DFT results

| Compound | Method | Remark | Electron Schottky barrier [eV] | Hole Schottky barrier [eV] |
|---|---|---|---|---|
| NiSi<sub>2</sub> contact on CdTe(001) | r2SCAN with HSE06 band edges | this method failed a lab check: a barrier's change between two contacts on one III–V crystal; this method failed a lab check: a barrier's change between two nitrides or other such compounds on Si or Ge | 0.55 | 0.69 |
| YRh<sub>2</sub> contact on GaAs(110) | r2SCAN with HSE06 band edges | this method failed its lab check | 0.52 | 0.71 |